Calculated properties

Compound, Symmetry, Functional, Energy of formation [eV/atom]
In2Ge2Te5, Pm, r2SCAN+rVV10, -0.18